formula & symmetry & system & functional & result \\
\hline
Ba3NbO9Sc2 & P-3m1, #164 & H_i (q = 0), supercell of 30 atoms & GGA-PBEsol & average DOS within approximately ±0.4 eV of the Fermi level 0.434 states/eV per atom \\
C3Nb2Zr2 & R-3m, #166 & - & vdW-DF3-opt2 & average DOS within approximately ±0.4 eV of the Fermi level 0.536 states/eV per atom \\
La2Pd3AuAs4 & P-4m2 & neutral O interstitial, 30-atom cell & optPBE-vdW & average DOS within approximately ±0.4 eV of the Fermi level 0.355 states/eV per atom \\
TiAl3-type InPd3 & - & Sb_Pd (site 2 of 2), site fraction 1/24 & r²SCAN & average DOS within approximately ±0.4 eV of the Fermi level 0.416 states/eV per atom \\
Ru12Si7Zr2 & P-6, #174 & Zr_i (q = 0), supercell of 42 atoms & r²SCAN & average DOS within approximately ±0.4 eV of the Fermi level 0.664 states/eV per atom \\
Mo7Nb & R-3m, #166 & B_i (q = 0), supercell of 32 atoms & GGA-PBEsol & average DOS within approximately ±0.4 eV of the Fermi level 0.599 states/eV per atom \\
Sc3Pd2Cu & P-3m1 & - & r2SCAN+SOC & average DOS within approximately ±0.4 eV of the Fermi level 0.660 states/eV per atom \\
As2BaCuLi & P4/nmm, #129 & - & r²SCAN & average DOS within approximately ±0.4 eV of the Fermi level 0.381 states/eV per atom \\
rock-salt OTi & - & - & HSE06 & average DOS within approximately ±0.4 eV of the Fermi level 0.498 states/eV per atom \\
Mn4NbTi3 & Pmmm, #47 & W_Ti (14-fold site), site fraction 1/12 & r2SCAN+SOC & average DOS within approximately ±0.4 eV of the Fermi level 0.912 states/eV per atom \\
AuAgCu2 & P4/mmm & - & vdW-DF-cx & average DOS within approximately ±0.4 eV of the Fermi level 0.269 states/eV per atom \\
TiHf2NbC4 & R3m & neutral C vacancy (next to 6 Hf), 32-atom cell & r2SCAN+SOC & average DOS within approximately ±0.4 eV of the Fermi level 0.228 states/eV per atom \\
Al2NbO9Sr3 & P-3m1, #164 & Nb_Al (q = 0), supercell of 45 atoms & r2SCAN+SOC & average DOS within approximately ±0.4 eV of the Fermi level 0.241 states/eV per atom \\
AlBa2Mg3 & R-3m, #166 & Mg_Ba (q = 0), supercell of 24 atoms & GGA-PBEsol & average DOS within approximately ±0.4 eV of the Fermi level 0.751 states/eV per atom \\
AuFe2Pt9 & P4/mmm, #123 & Al_Pt (site 3 of 4), site fraction 1/36 & GGA-PBEsol & average DOS within approximately ±0.4 eV of the Fermi level 0.914 states/eV per atom; spin polarisation near the Fermi level -24.42 %; net μ_spin per cell 34.33 Bohr magnetons; largest local spin magnetic moment μ_spin 3.261 Bohr magnetons \\
Sb2VZr6 & P31m, #157 & H_i (q = 0), supercell of 27 atoms & r2SCAN+SOC & average DOS within approximately ±0.4 eV of the Fermi level 0.794 states/eV per atom \\